Calculated properties

[PBE+D3(BJ)] sodium lanthanum oxide(11-20) surface [R-3m], thickness t = 5.4 Å: electron affinity = 1.59 eV
[DFT (r2SCAN)] Ga5AlN6(10-10) surface [P31m], thickness t = 4.8 Å: electron affinity = 4.11 eV
[DFT-LDA] GeSb2Se2Te2 [R3m], sheet, 1 layer (remark: doubtful): electron affinity = 4.69 eV
[DFT-LDA] TlBiSeTe(11-20) surface [R3m], thickness t = 8.7 Å: electron affinity = 4.05 eV
[DFT-LDA] BiSbTe3, two-dimensional crystal: electron affinity = 4.60 eV
[DFT-LDA] Mo2SeS3 [Cm], two-dimensional crystal, 2L (remark: doubtful): electron affinity = 4.04 eV
[WC] ZnO [P42/mnm], (100) surface, 11.1 Å film: electron affinity = 4.67 eV; vs experiment: ZnO (P63mc): electron affinity 4.5 eV
[DFT (r2SCAN)] BeZn2S2Te(010) surface [Imm2], thickness t = 3.9 Å: electron affinity = 2.49 eV